Calculated properties

| formula | symmetry | functional | minimum optical phonon frequency ω_min at the Γ point (imaginary modes negative) [cm^-1] |
|---|---|---|---|
| Sr4YTe5 | I4/m | PET-OMAD-S (machine-learned potential) | 54.82 |